Within LAK on r2SCAN geometries, an O atom (bonded to 4 Zn; 2.70 Å from the defect) at interstitial H (charge +1; as a hydroxyl; nearest metals Zn at 2.4 Å, Zn at 2.5 Å, Zn at 2.6 Å, Zn at 2.6 Å and Zn at 2.7 Å) in indium zinc oxide (amorphous, 1 In per 5 Zn) (remark: such values missed their lab check; a learned potential made the glass; includes a lasting rearrangement of the glass) is found to have a quadrupole coupling C_Q of ¹⁷O of -1.25 MHz. Pd2Si (No. 189) (0.2 at.% excess Si) was studied in RPBE + dilute-defect thermodynamics (remark: the same calculation in r2SCAN missed its lab check on diffusion in compounds; the crystal distorts easily, so it may depend on the cell), where its effective activation energy at 300 °C of diffusion by the Pd vacancy, formation plus migration (in the basal plane) equals 1.40 eV and its effective activation energy at 300 °C of diffusion by the Pd interstitial, formation plus migration (in the basal plane) equals 1.09 eV. Within LAK on r2SCAN geometries, an In atom (bonded to 6 O; 3.98 Å from the defect) at an O vacancy (charge +2; the missing O was bonded to 3 In; nearest metals In at 2.5 Å, In at 2.9 Å, In at 3.2 Å, In at 3.6 Å and In at 3.8 Å) in amorphous In2O3 (remark: such values missed their lab check, which had only other elements; a learned potential made the glass; includes a lasting rearrangement of the glass) is found to have a quadrupole coupling C_Q of ¹¹⁵In of -313 MHz. Within HSE06 on r2SCAN geometries, an O atom (bonded to 1 In, 1 Ga and 1 Zn; 3.29 Å from the defect) at interstitial H (charge +1; as a hydroxyl; nearest metals Ga at 2.6 Å, Zn at 2.7 Å, In at 2.7 Å, In at 3.0 Å and In at 3.0 Å) in amorphous InGaZnO4 generated with a cooling rate of 270 K/ps (remark: such values missed their lab check; a learned potential made the glass; includes a lasting rearrangement of the glass) is found to have a quadrupole coupling C_Q of ¹⁷O of 3.56 MHz. a wurtzite Al0.67Sc0.33N(0001) capacitor with short-circuited Mo(110) electrodes (8 cation planes thick, ordered alloy with zigzag chains of the rarer cation, bcc Mo strained to fit the film, abrupt single-domain model, with 1 N added for each outermost cation at its top interface) was studied in TASK on r2SCAN+rVV10 geometries (remark: not checked against measurements; an electrode reconstructed; such voltages were far off in lab checks, mostly with the wrong sign), where its built-in voltage (top electron barrier minus bottom, at zero displacement field) equals 0.98 V. Within r2SCAN+rVV10, H2 adsorbed on a full inhibitor layer of butylphosphonic acid (bound by BuPO3H2 + OH* → PC4H10O3* + H2O; 3.3 per nm²) on a-HfO2 with an OH site density of 6.7 sites/nm² (1.19 nm² cell) (remark: this method missed its lab check on layers' densities and losses; one patch of a glass that a learned potential made) is found to have a molecular adsorption energy (negative if bound) of -0.02 eV. The reaction Si-CH3 + H2 → Si-H + CH4 of one molecule with one Si-CH3 bond in amorphous carbon-doped silicon oxide (SiCOH) with a methyl/Si molar ratio of two thirds (represented by Si27C18O45H54) (mean over 3 typical bonds) was studied in r2SCAN on r2SCAN+rVV10 geometries (remark: barely checked against measurements; the glass is a bond-switching model; probably about 0.2 eV too low, to judge by coupled cluster on molecules), where its transition-state energy (relative to the free gas and the empty glass) equals 3.06 eV and its activation barrier (from the molecule's lowest state beside the bond) equals 3.07 eV. The reaction HfCp(NMe2)3 → Hf(C5H5)(NMe2)2* + NMe2* (HfCp(NMe2)3 = (cyclopentadienyl)tris(dimethylamido)hafnium) on Ru(0001), with a full layer of H in fcc hollows (1.01 nm² cell) was studied in r2SCAN+rVV10 (remark: crowded by its periodic images), where its Hf-N distance at the transition state (a bond that the reaction breaks) equals 3.19 Å and its lower bound on the transition state's imaginary frequency equals 35 cm-1. the gas-phase reaction Ti(NHEt)(NMe2)3 → TiH(NMe2)3 + HN=CHMe was studied in ωB97M(2)//PBE0-D3(BJ) (remark: not checked against measurements; the saddle lies below the separated products), where its activation enthalpy at 298 K (one step) equals 175.3 kJ/mol. Within BEEF-vdW on rev-vdW-DF2 geometries, an ordered monolayer of the phosphonic acid C18H39O3P (R-PO(OH)2 → RPO3H* + ½ H2, R = octadecyl) on bare Cu(111) (5.21 molecules per nm², 2 per cell) (remark: this kind of calculation missed its lab check; such changes were mostly too negative) is found to have a change in work function on coating of -0.89 eV. Within r2SCAN meta-GGA, an O atom (bonded to 3 In; 3.95 Å from the defect) at interstitial H (charge -1; as a hydroxyl; nearest metals In at 2.6 Å, Ga at 2.7 Å, In at 2.7 Å, In at 2.7 Å and In at 2.8 Å) in a-In–Ga–Zn–O with cation ratio In:Ga:Zn = 10:1:1 (remark: such values missed their lab check; a learned potential made the glass; it may ionize in a larger cell; metals trap two of the electrons, and in HSE06 such forms are almost never as stable as charge +1) is found to have a quadrupole coupling C_Q of ¹⁷O of 5.80 MHz and a field-gradient asymmetry η of 0.45. Within HSE06 hybrid DFT, Sn2Nb (No. 70) (r2SCAN structure, axes a < b < c) is found to have a ballistic conductance per area (across the (001) plane) of 0.287 ×10¹⁵ S/m², a ballistic conductance per area (across the (100) plane) of 0.342 ×10¹⁵ S/m², a ballistic conductance per area (across the (010) plane) of 0.390 ×10¹⁵ S/m², a ballistic conductance per area (across the (110) plane) of 0.364 ×10¹⁵ S/m², a ballistic conductance per area (across the (101) plane) of 0.340 ×10¹⁵ S/m² and a ballistic conductance per area (across the (011) plane) of 0.384 ×10¹⁵ S/m². Within scalar-relativistic ωB97M-V, an isolated system of one neutral titanium atom and one neutral tin atom (lowest electronic state found, head-on collision, by centre-of-mass energy) (remark: not checked against measurements) is found to have a distance of closest approach (at 1000 eV) of 0.607 Å and a distance of closest approach (at 3000 eV) of 0.4203 Å. an isolated system of one neutral potassium atom and one neutral barium atom (lowest electronic state found, relative to the separate atoms) was studied in scalar-relativistic r2SCAN (remark: not checked against measurements), where its interaction energy (2 Å apart) equals 7.765 eV, its interaction energy (2.2 Å apart) equals 4.302 eV, its interaction energy (2.4 Å apart) equals 2.446 eV, its interaction energy (2.6 Å apart) equals 1.436 eV, its interaction energy (2.8 Å apart) equals 0.848 eV and its interaction energy (3 Å apart) equals 0.473 eV. Within r2SCAN+rVV10//rev-vdW-DF2, a cyclo[CH(SiI)CHCHCHCH] ring adsorbed on the Si-terminated TiSi2(111) surface (C54 structure) (remark: the same calculation in rev-vdW-DF2 missed its lab check; some starts fell apart, so it may be short-lived) is found to have a formation energy (against HI(g), SiH4(g), CH4(g) and H2(g)) of 5.17 eV. Within r2SCAN on r2SCAN+rVV10 geometries, a free-standing (100) film of 8 cation layers cut from polar orthorhombic (Pca21) ZrO2 (polar axis c, with 2 H2O taken up on each face per 26 Å² cell) (remark: not checked against measurements) is found to have an energy relative to the bulk monoclinic (P21/c) phase and free H2O at 0 K of 23.3 meV per cation and an energy of the crystal that it was cut from relative to the bulk monoclinic (P21/c) phase of 50.0 meV per cation. the breaking of the silicon-silicon bond in Si(OH)3-SiH3 (a molecular model of silicon) by liquid water (2 further explicit waters, in pure water, associative path) was studied in B3LYP-D4/C-PCM (remark: this method missed its lab check), where its Gibbs energy rise at 25 °C (between the two points that set ωB97M-V's barrier) equals 101.6 kJ/mol. atomic F adsorbed on amorphous SiO2 with 2.1 OSiMe3 and 2.1 OH per nm² (coverage 0.69 per nm²) was studied in r2SCAN+rVV10 (remark: not checked against measurements; one small patch, and a learned potential made the glass; the surface is metastable, as it has a lower form; at best metastable, as a reacted form is lower in r2SCAN+rVV10; a bond of the surface opens), where its adsorption energy (negative if bound) equals -1.78 eV and its adsorption energy (against half a free F2 molecule) equals -0.92 eV. Within r2SCAN+rVV10, zinc blende AlN co-doped with 8.33% Zn and 8.33% Si on the cation sites (stress-free, one quasi-random Al40Zn4Si4N48 cell) is found to have a volume per cation site of 20.77 Å³. Within ωB97M-V/SMD//B3LYP-D4, Ge-Si bond oxidation in an aqueous medium with H2SO5 as the oxidizing agent (SiGe represented by a GeH2(SiH3)-SiH3 cluster) (3 further explicit waters, etchant at 1 mol/L, its parts already together, one-step oxidation) (remark: this method missed its lab check) is found to have an electronic energy of the reactant complex relative to the separated reactants of -23.4 kJ/mol, an electronic energy of the transition state relative to the separated reactants (Ge-O forms, Si-O forms, Ge-Si breaks, O-O breaks and 2 H transfers) of 83.3 kJ/mol and an electronic energy of the product complex relative to the separated reactants of -476.9 kJ/mol. Within ωB97M-V/SMD//B3LYP-D4, the third transition state in the aqueous cleavage of the Si-N bond of SiH-NH at a corner of the cage Si4(NH)6, whose other corners bear H (a cluster model of silicon nitride) by F⁻ (3 further explicit waters, etchant at 1 mol/L, associative path; at this point: Si-N breaks) is found to have a Si-N Wiberg bond order (bond to the leaving group) of 0.19, an intrinsic atomic orbital charge on the central Si of 1.58 e and an intrinsic atomic orbital charge on the leaving N of -1.01 e. The ligand transfer F* + CCl4 → Cl* + CFCl3, which hands Cl to a top Ga atom (originally bonded to 3 F and 2 O) on fluorinated β-Ga2O3(010), with 11.6 F per nm² (1.37 nm² cell) was studied in transition-state theory on HSE06-D3(BJ)//r2SCAN+rVV10 (remark: r2SCAN+rVV10 missed its lab check on barriers; the saddle may be that of another motion; the surface is metastable, as it has a lower form), where its log10 of the rate of crossing the barrier in s⁻¹ (from the gas at 1 Torr, per free site, 150 °C) equals 0.8, its log10 of the rate of crossing the barrier in s⁻¹ (from the gas at 1 Torr, per free site, 250 °C) equals 1.0, its log10 of the rate of crossing the barrier in s⁻¹ (from the gas at 1 Torr, per free site, 350 °C) equals 1.2, its log10 of the rate constant of crossing the barrier in s⁻¹ (from the adsorbed state, 150 °C) equals 6.0, its log10 of the rate constant of crossing the barrier in s⁻¹ (from the adsorbed state, 250 °C) equals 7.3 and its log10 of the rate constant of crossing the barrier in s⁻¹ (from the adsorbed state, 350 °C) equals 8.2. gaseous CI3 (name: triiodomethyl radical) was studied in ωB97M-V//ωB97X-D3(BJ), where its I 5p share of the extra electron's orbital in the relaxed anion equals 44 %, its C 2p share of the extra electron's orbital in the relaxed anion equals 35 %, its C 2s share of the extra electron's orbital in the relaxed anion equals 18 % and its root-mean-square radius of the extra electron's orbital in the relaxed anion equals 2.2 Å. Within r2SCAN meta-GGA, P42/nmc-phase ZrO2 with 3.12% O-site vacancies left uncompensated (stress-free, Zr32O62 cell) (remark: the same calculation in r2SCAN+rVV10 missed its lab check) is found to have a mean static permittivity (at fixed strain) of 54.3, a lowest principal static permittivity (at fixed strain) of 18.5, a middle principal static permittivity (at fixed strain) of 70.5 and a highest principal static permittivity (at fixed strain) of 73.8.